Q: What does r²SCAN give for a vacant oxygen site complexed with a vacant oxygen site in ZnGaInO4 (P2/m) (Ga/Zn row ordering, q = +2, O site with bond lengths Zn–O 1.98 Å (×1) and In–O 2.15–2.17 Å (×3)) (remark: the vacancy's electrons may be shared out unevenly)?
A: The In Bader charge (mean of 2 atoms, 1.6 Å from defect centre) is 1.35 e, the Bader effective charge of an individual O atom at a distance of 2.7 Å from the defect center is -1.28 e, the O Bader charge (mean of 3 atoms, 2.8 Å from defect centre) is -1.28 e, the In Bader charge (mean of 2 atoms, 3.1 Å from defect centre) is 1.86 e, the Bader effective charge of an individual O atom at a distance of 3.3 Å from the defect center is -1.29 e and the Bader effective charge of an individual O atom at a distance of 3.4 Å from the defect center is -1.29 e.

Task: estimate the r²SCAN+rVV10 result for the band of the rock of GeH3 bonded to Ge (2 modes per cell) at the reacting site before the step GeH3* → GeH* + H2(g) (at two bonded surface atoms (Ge-GeH3 and Ge-H)) on otherwise H-terminated Si(110) (1.3 nm² supercell) (remark: not checked against measurements; this method's intensities are noisy on Si and Ge, and weak ones by twofold or more).
Answer: absolute IR intensity A per cell (E-field perpendicular to the surface) 1.5 km/mol

Q: What does transition-state theory on ωB97M-V//r²SCAN+rVV10 give for the reaction N-H* + SiPh(OMe)3 → N-SiPh(OMe)2* + MeOH (SiPh(OMe)3 = trimethoxy(phenyl)silane) on amorphous Si3N4, surface groups: 4.3 NH2/nm² + 4.3 NH/nm² (1.16 nm² surface unit cell, gas-phase pressure of 10 Pa) (remark: r2SCAN+rVV10 missed its lab check on sticking probabilities; its edge-sharing tetrahedra may be unusually reactive; one patch of a glass that a learned potential made; the adsorbed and transition states count from slightly different forms of the surface; the slab has a lower form)?
A: The log10 of the net rate per site in s⁻¹ at 150 °C, ignoring competing reactions is -7.4, the log10 of the net rate per site in s⁻¹ at 250 °C, ignoring competing reactions is -6.7, the log10 of the net rate per site in s⁻¹ at 350 °C, ignoring competing reactions is -6.2 and the log10 of the net rate per site in s⁻¹ at 450 °C, ignoring competing reactions is -5.8.

Task: estimate the HSE result for a vacant carbon site in 4H-SiC (P63mc) (4H host, nearly Cs-symmetric S = 1/2 center at the carbon k site, net charge -1).
Answer: total spin population on the C atoms 0.29 electrons and total spin population on the Si atoms 0.71 electrons

Q: What does GGA-PBEsol give for polar o-phase HfO2:Ce (12.5% of cations) with the Ce atoms clustered on neighbouring sites (stress-free Hf28Ce4O64 cell, monodomain, 1 = long axis, 3 = polarization direction with fluorite as the nonpolar reference) (remark: not checked against measurements)?
A: The elastic tensor component C44 is 85 GPa, the elastic tensor component C55 is 81 GPa and the elastic tensor component C66 is 117 GPa.

Task: estimate the r²SCAN with HSE06 band edges result for carbon at the oxygen position in ZnO (remark: the host's gap may be too narrow).
Answer: (+/0) CTL above the VBM 1.35 eV, (+/0) CTL below the CBM 1.19 eV, (0/-) CTL above the VBM 2.20 eV and (0/-) CTL below the CBM 0.34 eV

Task: estimate the r²SCAN+rVV10 result for the etch step *AlF + HF(g) → *AlF-F + H (on 1 O) (HF splitting its H-F bond) on amorphous Al2O3 with 7.2 × 10¹⁴ F atoms/cm² (at a site with one Al that starts bonded to F at 1.78, O at 1.80, O at 1.88, O at 1.88 and O at 1.88 Å, 1.11 nm² cell) (remark: one patch of a glass that a learned potential made; one site of one small amorphous model; the surface is metastable, as it has a lower form).
Answer: zero-point contribution to the activation barrier measured from the adsorbed reactant -0.05 eV, zero-point correction to the barrier measured from the separated reactants 0.02 eV and zero-point vibrational energy (ZPVE) correction to the pre-reaction adsorption energy 0.07 eV

Q: What does r²SCAN+rVV10 give for a C atom (in a molecule with no bond to the surface; bonded to H, 2 C and Zr; one of 5 alike) of intact adsorbed ZrCp(NMe2)3 on amorphous SiO2 bearing 4.1 silicon-bound CH3 groups per square nanometer (areal coverage of 0.69 per square nanometer) (remark: one small patch, and a learned potential made the glass)?
A: The internuclear distance of the carbon-hydrogen bond is 1.08 Å, the d_min(C–C) is 1.41 Å, the longest C–C bond is 1.42 Å, the internuclear distance of the carbon-zirconium bond is 2.58 Å and the vertical distance above the highest heavy atom of the adsorbate-free surface is 2.8 Å.